First-principles data

Within GGA-PBEsol, a (010)-oriented surface of orthorhombic scandium indium aluminum nitride (ScInAlN3) in Imm2 (film thickness 8.9 Å) is found to have a theoretical bandgap of 1.62 eV.
monoclinic indium gallium antimonide (In2GaSb3) in Pm was studied in GGA-PBEsol, where its theoretical E_LUMO − E_HOMO equals 0.000 eV.
A Nb substitutional on Mo in 2H-molybdenum(IV) selenide (+3% equibiaxial strain parallel to (0001), Nb doping level 25%) was studied in HSE03 (remark: doubtful: the moment doesn't fit the electron count, so bands are partly filled on this k-mesh), where its theoretical E_LUMO − E_HOMO equals 0.000 eV, its net μ_spin per cell equals 0.653 μB and its largest on-site spin moment equals 0.487 μB.
A (100)-oriented surface of tetragonal calcium manganese cobalt phosphide (CaMnCoP2) in I-4m2 (film thickness 7.6 Å) was studied in rev-vdW-DF2 (remark: doubtful), where its work function Φ equals 4.34 eV.
Within vdW-DF2, monoclinic Co2NiCl5Br in Cm is found to have a net magnetic moment μ of 0.89 Bohr magnetons per atom.
The (111) surface of diamond cubic Si in Fd-3m (6.3 Å film, hydrogen-capped) was studied in r²SCAN, where its theoretical bandgap equals 1.65 eV. In the lab, bulk Si (cubic, Fd-3m) shows a band gap of 1.12 eV (298 K).
Within GGA-PBE, a (110)-oriented surface of gallium monoarsenide (GaAs) (film thickness 8.1 Å) is found to have an EA of 3.88 eV. Measurements on it find an electron affinity of 4.07 eV (single crystal, (110) face, photoelectric threshold minus gap).
A sheet of monoclinic bismuth tantalum sulfide (BiTaS4) in Cm (2 layers thick) was studied in PBE+D3(BJ), where its nearest-neighbor distance averaged over all atoms equals 2.496 angstrom and its geometric thickness (center to center of the outermost atoms) equals 9.225 angstrom.